Compound & Space group & Method & Total DOS at the Fermi energy calculated with SOC [per eV per atom] \\
\hline
orthorhombic WMoRhPt intermetallic & Pmmm & DFT-r2SCAN & 0.62 \\